Computed values

When an O atom (bonded to 3 Ga; 2.62 Å from the defect) at an O vacancy holding one H (charge +1; as H on metal; the missing O was bonded to 3 Ga; nearest metals Ga at 1.8 Å, Ga at 1.8 Å, Ga at 2.6 Å, Ga at 3.1 Å and Ga at 3.4 Å) in amorphous Ga$_2$O$_3$ is calculated with LAK on r²SCAN geometries (remark: such values missed their lab check; a learned potential made the glass), the ¹⁷O quadrupole coupling C_Q (eQV_zz/h) is 6.21 MHz.
We ran DFT (PBEsol) on monoclinic (P21/c) Hf0.5Zr0.5O2 with Se on 3.12% of the anion sites (stress-free, one quasi-random Hf16Zr16O62Se2 cell) (remark: not checked against measurements) and found that its shortest pseudocubic lattice parameter is 5.144 angstrom, its intermediate axis length of the pseudocubic unit cell is 5.250 angstrom and its longest pseudocubic lattice parameter is 5.253 angstrom.
We ran rev-vdW-DF2 on the reaction Cu(hfac)* + O* → Cu* + CF3C(O)2CHC(CF3)O* on Cu(111) (hfac: hexafluoroacetylacetonate) (remark: the saddle is only one stage's, and another may be higher; DFT didn't follow the whole path) and found that its breaking Cu-O bond distance at the TS is 2.54 angstrom, its transition-state C–O distance for the bond being formed is 1.42 angstrom, its imaginary frequency of the transition state (magnitude, rigid slab) is 40 cm-1, its Bader charge on the adsorbate in the transition state (net) is -1.70 e and its ZPE difference between transition state and initial state is -0.02 eV.
We ran transition-state theory on optB88-vdW//r²SCAN+rVV10 (no better than guessing on published processes) on the initial uptake of (2,4-dimethylpentadienyl)(ethylcyclopentadienyl)ruthenium after the inhibitor aniline (100 Pa; a layer with a one-molecule gap in each cell wherever it stays) on adsorbate-free TiN(100) paired with non-crystalline SiO$_2$ bearing 4.1 OH per square nanometre (precursor at 10 Pa) (remark: r2SCAN+rVV10 missed its lab check on sticking probabilities; first steps on ideal surfaces, not a film's selectivity; one patch of a glass that a learned potential made; the limits are for a further step that takes 1 s or no time; the slab has a lower form; this approach missed its lab check on selectivity; uptake on SiO2 is rough; uptake on TiN(100) is rough) and found that its lower limit of log10 of the uptake rate on TiN(100) over that on SiO$_2$ at 150 °C is -45.0 and its upper limit of log10 of the uptake rate on TiN(100) over that on SiO$_2$ at 150 °C is -40.8.
We ran r2SCAN meta-GGA on the point defect $\mathrm{Cu_{C}}$ in cubic diamond (C) (net spin 2 μB at charge +1 and 3 μB at charge 0) (remark: the spin is unsure) and found that its offset ΔQ of the potential energy curve minima for charge states +1 and 0 is 0.73 amu^½ Å and its largest shift in atomic position between the relaxed +1 and 0 charge states is 0.07 angstrom.
When In migration by the interstitial mechanism in diamond-cubic Ge (Fd-3m) (path: the lowest for long-range travel, charge +1) is calculated with HSE06 hybrid DFT (remark: a rival form or path lies close; the same calculation in r2SCAN missed its lab check), the migration volume ΔV$_m$ = ∂E$_m$/∂P is 6.2 Å³, the lowest slope of migration energy vs. tensile biaxial strain in the (001) plane among hop orientations is -39 meV/%, the biaxial strain sensitivity of the activation energy for migration, (001) plane, tension positive, signed maximum over orientations is -31 meV/%, the minimum strain derivative of the migration barrier over orientations, uniaxial stress along [110] (tensile strain positive) is -63 meV/% and the upper limit over orientations of the slope of hopping barrier versus tensile strain, uniaxial loading along [110] is 24 meV/%.
When zinc diffusion by exchange with a vacancy in MoSi$_2$ (I4/mmm) (on Si's site, paired with a vacancy of Si) is calculated with optB86b-vdW on r²SCAN geometries (remark: not checked against measurements; may not be converged with the cell's size), the solute–vacancy binding enthalpy at 0 K (positive when the pair is bound) is -0.40 eV.
When the added Mo atom (originally bonded to 4 Mo) carrying 3 acac on Mo(110) with an adatom (1.75 nm² cell) is calculated with r²SCAN+rVV10 (remark: a state may be metastable), the Bader partial charge on the molybdenum atom is 1.49 e, the total ligand charge by Bader partitioning is -4.23 e, the outward displacement of the Mo atom is 0.27 angstrom, the shortest molybdenum–surface bond length is 2.60 angstrom and the number of bonds still linking the Mo atom to the surface is 2.
We ran a collision-limit estimate on CCSD(T)//PBE0-D3(BJ) on the gas-phase reaction InI → In + I (remark: not checked against measurements; spin-orbit coupling is treated only roughly) and found that its log10 of the upper-bound first-order rate constant (s⁻¹) in the high-pressure limit at 200 °C is -19.5, its log10 of the upper-bound first-order rate constant (s⁻¹) in the high-pressure limit at 300 °C is -13.7 and its log10 of the upper-bound first-order rate constant (s⁻¹) in the high-pressure limit at 400 °C is -9.5.
When one H2O molecule in porous organosilicate glass (SiCOH) with two methyl groups to three Si (modelled as Si27C18O45H54) (at one cell's lowest site, centred 2.69 Å from the nearest atom of the undisturbed glass, closest contact H to O 1.99 Å) is calculated with rev-vdW-DF2 on r²SCAN+rVV10 geometries (remark: not checked against measurements; the glass is a bond-switching model), the ΔE$_{sol}$ (free gas → dissolved state, negative if exothermic) is -0.39 eV.
We ran harmonic transition-state theory on optB88-vdW//rev-vdW-DF2 on SiH$_4$* + Cl* → SiH$_3$* + HCl* on δ-Ni$_2$Si(100) (Ni termination, b < a < c) (remark: the same calculation in rev-vdW-DF2 missed its lab check on barriers) and found that its log10 of the forward rate constant in s⁻¹ at 200 °C, per site at unit coverages is 2.7, its log10 of the forward rate constant in s⁻¹ at 300 °C, per site at unit coverages is 4.5, its log10 of the forward rate constant in s⁻¹ at 400 °C, per site at unit coverages is 5.8 and its log10 of the backward rate constant in site⁻¹ s⁻¹ at 300 °C and unit coverages is 10.2.
We ran r2SCAN meta-GGA on the $\mathrm{Ge_{Si}}$–$\mathrm{Ga_{Si}}$ pair in alpha-quartz SiO$_2$ (P3$_2$21) (charge -1, atom: O with 1 Ge at 1.70 Å and 1 Ga at 1.83 Å, 1.7 Å from the defect) and found that its QTAIM atomic charge of O in the ground state is -1.27 e and its Δq$_{Bader}$(O) relative to the pristine bulk is 0.36 e.